| Crystal | System | Method | Remark | Core-level C 1s binding-energy shift (relative to C bonded to H and 2 C in gaseous Hacac) [eV] | Initial-state part of the C 1s shift (relative to C bonded to H and 2 C in gaseous Hacac) [eV] | Final-state (screening) part of the C 1s shift (relative to C bonded to H and 2 C in gaseous Hacac) [eV] |
|---|---|---|---|---|---|---|
| monoclinic HfO2(001) after fluorination, with 7.6 F atoms/nm² in bridge sites | C atom (bonded to H and 2 C) of intact adsorbed acetylacetone (enol), coverage 0.95 × 10¹⁴ cm⁻² | r2SCAN ΔSCF on r2SCAN+rVV10 geometries | not checked against measurements; one of several forms of this termination; the surface is metastable, as it has a lower form | 0.63 | 1.62 | -0.99 |